Calculated properties

Calculations on a Mn interstitial defect in Ge-I (q=+1, S=2, approx. C3v, expt. lattice) with PBEsol on HSE06 geometries yield a net spin on all the Ge atoms of 0.46 electrons and a net spin on all the Mn atoms of 3.54 electrons.
With r2SCAN on HSE06 geometries, we obtain for Ge on Y's site next to Hf on Y's site in cubic Y2O3 in Ia-3 (charge -1, spin 1/2, on the Y site with 6 O at a mean 2.28 Å and the Y site with 6 O at a mean 2.28 Å, about C1 symmetry) a net spin on all the Ge atoms of 0.53 electrons, a net spin on all the Hf atoms of 0.00 electrons, a net spin on all the O atoms of 0.30 electrons and a net spin on all the Y atoms of 0.17 electrons.
Calculations on the N-N pair (N_{O}–N_{O}) in rutile GeO2 (+1 charge state, S = 1/2, symmetry close to C1) with HSE06 (remark: this charge is never the stable one) yield a net spin on all the Ge atoms of 0.04 electrons, a net spin on all the N atoms of 0.81 electrons and a net spin on all the O atoms of 0.15 electrons.